With HSE06, we obtain for the (N_i + Sc_Ga) complex in hexagonal GaN (charge +1, spin 1, about Cs symmetry, nucleus: N with 4 Ga at 1.90 to 1.96 Å, 2.82 Å from the atom with the most spin, mean of 2 alike) a ¹⁴N A-tensor eigenvalue of smallest magnitude of 2.63 MHz, an intermediate-magnitude principal value of the ¹⁴N hyperfine tensor of 2.66 MHz, a principal ¹⁴N hyperfine coupling constant of largest magnitude of 5.29 MHz and a core-polarization correction to the ¹⁴N Fermi-contact hyperfine coupling of -0.72 MHz.

With HSE06, we obtain for the (Zr_Al + Hf_Al) complex in wurtzite AlN (P6_3mc, No. 186) (charge +1, spin 1/2, about C1 symmetry, nucleus: N with 2 Al at 1.85 to 1.87 Å, 1 Hf at 2.04 Å and 1 Zr at 2.08 Å, 2.08 Å from the atom with the most spin) a ¹⁴N A-tensor eigenvalue of smallest magnitude of -2.81 MHz, an intermediate-magnitude principal value of the ¹⁴N hyperfine tensor of -3.12 MHz, a principal ¹⁴N hyperfine coupling constant of largest magnitude of 4.61 MHz and a core-polarization correction to the ¹⁴N Fermi-contact hyperfine coupling of -1.21 MHz.

Calculations on Mg on Si's site next to Si on N's site in beta-Si3N4 (P63/m) (charge 0, spin 1/2, on the N site with 3 Si at a mean 1.73 Å, about Cs symmetry, nucleus: N with 3 Si at 1.72 to 1.74 Å, 3.68 Å from the atom with the most spin, mean of 2 alike) with HSE06 yield a ¹⁴N A-tensor eigenvalue of smallest magnitude of 7.99 MHz, an intermediate-magnitude principal value of the ¹⁴N hyperfine tensor of 8.17 MHz, a principal ¹⁴N hyperfine coupling constant of largest magnitude of 11.3 MHz and a core-polarization correction to the ¹⁴N Fermi-contact hyperfine coupling of -0.71 MHz.

With HSE06, we obtain for the (N_Ge + Al_Ge) complex in diamond-cubic Ge (Fd-3m, No. 227) (at the measured lattice, charge -1, spin 1/2, about Cs symmetry, nucleus: N with 1 Al at 1.90 Å and 2 Ge at 1.94 to 1.95 Å, part of the defect, 2.87 Å from the atom with the most spin) (remark: this charge is never the stable one) a ¹⁴N A-tensor eigenvalue of smallest magnitude of 47.0 MHz, an intermediate-magnitude principal value of the ¹⁴N hyperfine tensor of 47.0 MHz, a principal ¹⁴N hyperfine coupling constant of largest magnitude of 64.1 MHz and a core-polarization correction to the ¹⁴N Fermi-contact hyperfine coupling of -5.25 MHz.

With HSE06, we obtain for the (N_O + Ag_Zn) complex in zincite (ZnO) (charge +3, spin 1/2, about Cs symmetry, nucleus: N with 1 O at 1.23 Å and 1 Ag at 2.04 Å, part of the defect and with the most spin) a ¹⁴N A-tensor eigenvalue of smallest magnitude of -4.55 MHz, an intermediate-magnitude principal value of the ¹⁴N hyperfine tensor of -30.9 MHz, a principal ¹⁴N hyperfine coupling constant of largest magnitude of 90.3 MHz and a core-polarization correction to the ¹⁴N Fermi-contact hyperfine coupling of -46.9 MHz.

With HSE06, we obtain for the (V_B + Si_B) complex in h-BN (P6_3/mmc, No. 194) (at the measured lattice, charge -3, spin 1/2, about C1 symmetry, nucleus: N with 2 B at 1.44 to 1.57 Å and 1 Si at 1.69 Å, part of the defect, 1.69 Å from the atom with the most spin) a ¹⁴N A-tensor eigenvalue of smallest magnitude of 20.3 MHz, an intermediate-magnitude principal value of the ¹⁴N hyperfine tensor of 20.7 MHz, a principal ¹⁴N hyperfine coupling constant of largest magnitude of 33.4 MHz and a core-polarization correction to the ¹⁴N Fermi-contact hyperfine coupling of -3.54 MHz.

With HSE06, we obtain for the (H_i + N_O) complex in ferroelectric orthorhombic HfO2 (charge -1, spin 1/2, on the O site with 3 Hf at a mean 2.10 Å, about C1 symmetry, nucleus: N with 1 H at 1.02 Å and 3 Hf at 2.09 to 2.24 Å, part of the defect, 3.46 Å from the atom with the most spin) (remark: this charge is never the stable one; the electron may be partly the host's own) a ¹⁴N A-tensor eigenvalue of smallest magnitude of 0.13 MHz, an intermediate-magnitude principal value of the ¹⁴N hyperfine tensor of -0.22 MHz, a principal ¹⁴N hyperfine coupling constant of largest magnitude of -0.30 MHz and a core-polarization correction to the ¹⁴N Fermi-contact hyperfine coupling of -0.03 MHz.

Calculations on the (N_O + N_O) complex in C-type Y2O3 (charge +2, spin 1, about C2 symmetry, nucleus: N with 1 N at 1.27 Å and 3 Y at 2.36 to 2.58 Å, part of the defect and with the most spin, mean of 2 alike) with HSE06 yield a ¹⁴N A-tensor eigenvalue of smallest magnitude of -11.5 MHz, an intermediate-magnitude principal value of the ¹⁴N hyperfine tensor of 20.0 MHz, a principal ¹⁴N hyperfine coupling constant of largest magnitude of 23.0 MHz and a core-polarization correction to the ¹⁴N Fermi-contact hyperfine coupling of -21.2 MHz.